| compound | symmetry | system | theory | average DOS within approximately ±0.4 eV of the Fermi level [states/eV per atom] |
|---|---|---|---|---|
| YPdGa2Al4 | P4/mmm | neutral Y interstitial, 32-atom cell | MS1 | 0.329 |